First-principles data

β-Si3N4, started as P63; PBE+D3 (remark: doubtful: it includes the strain energy of another functional's geometry); energy per atom referenced to the P31c structure -3.68 meV atom⁻¹
Sn3N4 (#220); r²SCAN (remark: doubtful: it includes the strain energy of another functional's geometry); energy per atom referenced to the P31c structure 15.20 meV atom⁻¹